formula, symmetry, theory, result
Li4FeSi2O7, "Cc, monoclinic", r²SCAN+U, mean Li Bader volume 3.0 Å3; mean Fe Bader volume 11.5 Å3; mean Si Bader volume 2.8 Å3; mean O Bader volume 16.1 Å3
ScZnSi, Pnma, r2SCAN, mean Sc Bader volume 11.6 Å3; mean Zn Bader volume 15.7 Å3; mean Si Bader volume 22.2 Å3